Calculated properties

Q: What does B2GP-PLYP-D3(BJ)//ωB97X-D3(BJ) give for gaseous SiMe2(OtBu) (name: (tert-butoxo)dimethylsilicon) (remark: not checked against measurements)?
A: The vertical ionization potential is 6.96 eV, the adiabatic ionisation energy is 5.68 eV, the electron affinity (vertical) is 0.26 eV, the adiabatic electron affinity (EA_a) is 0.87 eV and the first VDE of the corresponding monoanion is 1.47 eV.

Q: What does PBE0-D3(BJ)//ωB97X-D3(BJ) give for gaseous NOI (name: iodooxonitrogen) (remark: not checked against measurements)?
A: The vertical ionization potential is 9.58 eV, the adiabatic ionisation energy is 9.18 eV, the electron affinity (vertical) is 1.73 eV and the adiabatic electron affinity (anion is a weakly bound complex of fragments) is 2.43 eV.

Q: What does CCSD(T)//ωB97X-D3(BJ) give for gaseous Mo(CO) (name: carbonylmolybdenum)?
A: The vertical ionization potential is 6.69 eV and the adiabatic ionisation energy is 6.28 eV.

Task: estimate the B2GP-PLYP-D3(BJ)//ωB97X-D3(BJ) result for gaseous GeMe2F2 (name: difluorodimethylgermane) (remark: not checked against measurements).
Answer: vertical ionization potential 11.33 eV and adiabatic ionisation energy 10.51 eV

Q: What does r2SCAN-D4//ωB97X-D3(BJ) give for gaseous InClI (name: chloroiodoindium) (remark: not checked against measurements)?
A: The vertical ionization potential is 8.59 eV, the adiabatic ionisation energy is 7.83 eV and the adiabatic electron affinity (EA_a) is 3.18 eV.

Q: What does CCSD(T)//ωB97X-D3(BJ) give for gaseous HfF2Cl (name: chlorodifluorohafnium) (remark: not checked against measurements)?
A: The vertical ionization potential is 8.22 eV, the adiabatic ionisation energy is 7.96 eV, the electron affinity (vertical) is 1.34 eV, the adiabatic electron affinity (EA_a) is 1.38 eV and the first VDE of the corresponding monoanion is 1.47 eV.

Task: estimate the ωB97M-V//ωB97X-D3(BJ) result for gaseous Co(C2H4) (name: (ethylene)cobalt) (remark: not checked against measurements; the double hybrid and the other functionals disagree; a ground state's spin is unsure; spin-contaminated).
Answer: vertical ionization potential 6.04 eV

Q: What does CCSD(T)//ωB97X-D3(BJ) give for gaseous RuO2H (name: hydridodioxoruthenium) (remark: not checked against measurements; spin-contaminated)?
A: The vertical ionization potential is 10.60 eV.

Task: estimate the B2GP-PLYP-D3(BJ)//ωB97X-D3(BJ) result for gaseous PH2(NCO) (name: (isocyanato)phosphine) (remark: not checked against measurements).
Answer: vertical ionization potential 9.86 eV, adiabatic ionisation energy 9.22 eV, adiabatic electron affinity (anion is a weakly bound complex of fragments) 0.26 eV and vertical detachment energy (VDE) of the anion as a loosely bound fragment complex 2.72 eV

Q: What does B2GP-PLYP-D3(BJ)//ωB97X-D3(BJ) give for gaseous NbH2 (name: niobium dihydride) (remark: not checked against measurements; not a one-electron transition, so may not be a spectrum's first strong band)?
A: The vertical ionization potential is 7.55 eV.

Q: What does CCSD(T)//ωB97X-D3(BJ) give for gaseous SiH2FCl (name: chlorofluorosilane)?
A: The vertical ionization potential is 12.12 eV and the adiabatic ionisation energy is 11.68 eV.

Q: What does PBE0-D3(BJ)//ωB97X-D3(BJ) give for gaseous OsCp2 (name: bis(cyclopentadienyl)osmium)?
A: The vertical ionization potential is 6.96 eV.

Q: What does PBE0-D3(BJ)//ωB97X-D3(BJ) give for gaseous Pd(acac) (name: (acetylacetonato)palladium) (remark: not checked against measurements)?
A: The vertical ionization potential is 7.84 eV, the adiabatic ionisation energy is 7.47 eV, the electron affinity (vertical) is 0.38 eV, the adiabatic electron affinity (EA_a) is 0.69 eV and the first VDE of the corresponding monoanion is 1.27 eV.

Task: estimate the ωB97M-V//ωB97X-D3(BJ) result for gaseous Ni(MeCp)2 (name: bis(methylcyclopentadienyl)nickel).
Answer: vertical ionization potential 6.63 eV and adiabatic ionisation energy 6.29 eV

Task: estimate the PBE0-D3(BJ)//ωB97X-D3(BJ) result for gaseous SrF2 (name: strontium difluoride) (remark: not checked against measurements).
Answer: vertical ionization potential 10.88 eV, adiabatic ionisation energy 10.24 eV, electron affinity (vertical) 0.74 eV, adiabatic electron affinity (EA_a) 0.79 eV and first VDE of the corresponding monoanion 0.93 eV

Q: What does ωB97M-V//ωB97X-D3(BJ) give for gaseous MnF4 (name: manganese tetrafluoride) (remark: not checked against measurements; the double hybrid and the other functionals disagree)?
A: The vertical ionization potential is 13.00 eV.